Simulation summary

formula & space group & system & method & remark & surface energy per unit area [J/m²] & measured \\
\hline
BaPb3 & R-3m & (0001) surface, 5.7 Å film & GGA-PBE & doubtful: it includes the strain energy of another functional's geometry & 0.26 & - \\
(11$\bar{2}$0) ordered ZnSe$_{0.5}$Te$_{0.5}$ surface & R3m, rhombohedral & 4.2-Å-thick slab & SevenNet-l3i5 (machine-learned potential) & - & 0.19 & - \\
wurtzite InSb & P63mc & (11-20) surface, 9.4 Å film & MACE-MPA-0+D3(BJ) (machine-learned potential) & - & 0.53 & - \\
MoP & P-6m2 & (11-20) surface, 8.1 Å film & GGA-PBE & - & 2.39 & - \\
(100) Ga surface & Cmce, orthorhombic & 4.5-Å-thick slab & GGA-PBEsol & - & 0.70 & Ga (Cmce): mean surface energy = 0.767 J/m² (283 to 293 K) \\
(11$\bar{2}$0) Al$_{2}$CuN$_{4}$Si surface & P$\bar{6}$m2, hexagonal & 4.7-Å-thick slab & GGA-PBEsol & - & 2.04 & - \\
(11$\bar{2}$0) CoNiSi$_{4}$ surface & R$\bar{3}$m, rhombohedral & 7.6-Å-thick slab & GGA-PBE & - & 1.47 & - \\
(001) Ag$_{2}$HgSr surface & Cmcm, orthorhombic & 3.8-Å-thick slab & GGA-PBE & - & 0.64 & - \\
(10$\bar{1}$0) wurtzite InN surface & P6$_{3}$mc, hexagonal & 15.3-Å-thick slab & r²SCAN & - & 1.45 & - \\
PbSb2O6-type SrSb2O6 & P-31m & (11-20) surface, 8.0 Å film & PET-OMat-S (machine-learned potential) & - & 1.16 & - \\
(001) Ba$_{2}$O$_{3}$Zn surface & C2/c, monoclinic & 18.7-Å-thick slab & GGA-PBEsol & - & 0.78 & - \\
(11$\bar{2}$0) BrF$_{6}$K surface & R$\bar{3}$, rhombohedral & 7.6-Å-thick slab & MACE-MPA-0+D3(BJ) (machine-learned potential) & - & 0.13 & - \\
(11$\bar{2}$0) CGa$_{2}$S surface & R3m, rhombohedral & 10.5-Å-thick slab & GGA-PBEsol & - & 1.11 & - \\
PtPdGe2 & Pmc21 & (010) surface, 18.5 Å film & r²SCAN & doubtful: it includes the strain energy of another functional's geometry & 1.75 & - \\
(11$\bar{2}$0) C$_{2}$SiTa surface & P3m1, trigonal & 8.0-Å-thick slab & LDA & doubtful: it includes the strain energy of another functional's geometry & 2.31 & - \\
(10$\bar{1}$0) C$_{3}$HfTa$_{2}$ surface & P$\bar{3}$m1, trigonal & 11.1-Å-thick slab & SevenNet-0 (machine-learned potential) & - & 3.39 & - \\